diamond cubic Si in #227, substitutional bismuth atom paired with a substitutional platinum atom (BiSi–PtSi), charge 0, spin 1/2, about Cs symmetry, nucleus: Pt with 3 Si at 2.31 to 2.33 Å and 1 Bi at 2.65 Å, part of the defect and with the most spin; hybrid DFT (HSE06) (remark: transition-metal guests' couplings missed their lab check; the ground state is unsure; much of the isotropic part may be the PAW potential's error; the orbital term is left out, and may be large); A_iso(¹⁹⁵Pt) 1958 MHz
alpha-Al2O3 in R-3c, Pt on Al's site, charge -1, spin 1, about C3 symmetry, nucleus: Pt with 6 O at 2.09 to 2.22 Å, part of the defect and with the most spin; hybrid DFT (HSE06) (remark: transition-metal guests' couplings missed their lab check; much of the isotropic part may be the PAW potential's error; the orbital term is left out, and may be large); A_iso(¹⁹⁵Pt) -1427 MHz